Crystal  Space group  Theory  Result
La2Ni4InP3  P-4m2  r2SCAN  Ni–P nearest-neighbor distance 2.28 angstrom; Ni–In nearest-neighbor distance 2.51 angstrom; La–Ni nearest-neighbor distance 3.07 angstrom
AuS  C2/m  r2SCAN+rVV10  Au–S nearest-neighbor distance 2.33 angstrom
Li4FeVTe2O12  P1  r2SCAN+U  V–O nearest-neighbor distance 1.72 angstrom; Te–O nearest-neighbor distance 1.86 angstrom; Li–O nearest-neighbor distance 1.93 angstrom; Fe–O nearest-neighbor distance 1.94 angstrom
Ni8Pt  I4/mmm  r2SCAN  distance between nearest nickel atoms 2.43 angstrom; Ni–Pt nearest-neighbor distance 2.54 angstrom
Ba2Rh3O9  I23  r2SCAN  Rh–O nearest-neighbor distance 1.96 angstrom; Ba–O nearest-neighbor distance 2.62 angstrom
BaGa2Sn6  P4/mmm  r2SCAN  distance between nearest gallium atoms 2.55 angstrom; Ga–Sn nearest-neighbor distance 2.91 angstrom; distance between nearest tin atoms 3.36 angstrom; Ba–Ga nearest-neighbor distance 3.65 angstrom
CsLa(SeO4)2  P-3  r2SCAN  Se–O nearest-neighbor distance 1.62 angstrom; La–O nearest-neighbor distance 2.40 angstrom; Cs–O nearest-neighbor distance 3.34 angstrom
LaHfCo  P4/nmm  r2SCAN  La–Co nearest-neighbor distance 2.55 angstrom; Hf–Co nearest-neighbor distance 2.60 angstrom
BaRh2In2  C2/m  r2SCAN  distance between nearest rhodium atoms 2.65 angstrom; Rh–In nearest-neighbor distance 2.68 angstrom; Ba–Rh nearest-neighbor distance 3.15 angstrom
LaNiZn  P-62m  r2SCAN  Ni–Zn nearest-neighbor distance 2.53 angstrom; La–Ni nearest-neighbor distance 2.92 angstrom
YAg3Ga3  P21/m  r2SCAN  Ag–Ga nearest-neighbor distance 2.62 angstrom; distance between nearest gallium atoms 2.72 angstrom; distance between nearest silver atoms 2.82 angstrom; Y–Ga nearest-neighbor distance 3.02 angstrom
ordered Mg0.75Cd0.25Cl2  R-3m  r2SCAN+rVV10  Mg–Cl nearest-neighbor distance 2.51 angstrom; Cd–Cl nearest-neighbor distance 2.61 angstrom
LaScZnAl  F-43m  r2SCAN  La–Zn nearest-neighbor distance 3.11 angstrom; Sc–Al nearest-neighbor distance 3.11 angstrom; Sc–Zn nearest-neighbor distance 3.11 angstrom
Nb2FeAl3  P63/mmc  r2SCAN  Fe–Al nearest-neighbor distance 2.50 angstrom; Nb–Al nearest-neighbor distance 2.94 angstrom
C10H18CaCl2F2N2O4  P21  r2SCAN+rVV10  C–N nearest-neighbor distance 1.32 angstrom; H–Cl nearest-neighbor distance 2.15 angstrom; Ca–O nearest-neighbor distance 2.27 angstrom
BaGa2I6  R3  r2SCAN+rVV10  distance between nearest gallium atoms 2.41 angstrom; Ga–I nearest-neighbor distance 2.61 angstrom; Ba–I nearest-neighbor distance 3.46 angstrom
Ti3NbGa2  P-3m1  r2SCAN  Ti–Ga nearest-neighbor distance 2.63 angstrom; Ti–Nb nearest-neighbor distance 2.71 angstrom
Ca2CoRu3Si4  P-4m2  r2SCAN  Co–Si nearest-neighbor distance 2.33 angstrom; Ru–Si nearest-neighbor distance 2.33 angstrom; Ca–Co nearest-neighbor distance 3.17 angstrom
MgVRh  I4/mmm  r2SCAN  V–Rh nearest-neighbor distance 2.53 angstrom; Mg–Rh nearest-neighbor distance 2.76 angstrom
CrFe4Al3  P4/mmm  r2SCAN  Cr–Fe nearest-neighbor distance 2.46 angstrom; Fe–Al nearest-neighbor distance 2.51 angstrom
LaIrPdSn2  P4/nmm  r2SCAN  Ir–Sn nearest-neighbor distance 2.58 angstrom; Pd–Sn nearest-neighbor distance 2.67 angstrom; La–Sn nearest-neighbor distance 3.48 angstrom
BaAg2Pa2O7  Immm  r2SCAN  Pa–O nearest-neighbor distance 2.11 angstrom; Ag–O nearest-neighbor distance 2.29 angstrom; Ba–O nearest-neighbor distance 2.89 angstrom
Ac3MoN5  I4/mcm  r2SCAN  Mo–N nearest-neighbor distance 1.85 angstrom; Ac–N nearest-neighbor distance 2.58 angstrom
Mg8PdPt2  Immm  r2SCAN  Mg–Pt nearest-neighbor distance 2.74 angstrom; Mg–Pd nearest-neighbor distance 2.85 angstrom